Simulation summary

According to DD-PBE0 on HSE06 geometries, Be incorporated on the Ga sublattice (Be_Ga) in gallium(III) nitride (charge 0, spin 1/2, about C3v symmetry, nucleus: Ga with 4 N at 1.93 to 1.95 Å, 1.94 Å from the atom with the most spin, mean of 3 alike) (remark: the isotropic part lacks core polarization) has an isotropic hf interaction constant a of ⁶⁹Ga of -91.6 MHz and an anisotropic part (A∥ − a_iso)/2 of the ⁶⁹Ga hyperfine interaction of -0.78 MHz. According to HSE, a Ca–Cl defect pair (Ca_Ga–Cl_O) in β-gallia (charge +2, spin 1, on the Ga site with 4 O at a mean 1.84 Å and the O site with 3 Ga at a mean 1.91 Å, about C1 symmetry, nucleus: Ga with 6 O at 1.90 to 2.20 Å, 2.0 Å from the atom with the most spin) (remark: the isotropic part lacks core polarization) has an isotropic hf interaction constant a of ⁶⁹Ga of -25.5 MHz and an anisotropic part (A∥ − a_iso)/2 of the ⁶⁹Ga hyperfine interaction of -0.34 MHz.